DFT results

[r2SCAN+rVV10] WF6 adsorbed on the clean IrO2(110) surface, molecular adsorption, coverage 0.83 nm⁻² (remark: this method missed its lab check; partly dissociated, with a bond stretched by over 18%; the thin slab distorts): adsorption energy (negative if bound) = -1.93 eV
[rev-vdW-DF2] bare Al(111), band of the Mo-F stretch of F bonded to Al and Mo (the 2nd highest in wavenumber of 3 such; one mode per cell) at the reacting site after the step MoF6 → MoF5* + F*, 1.1 nm² cell (remark: such values missed their lab check in r2SCAN+rVV10; the product may have lower forms): harmonic wavenumber = 352 cm-1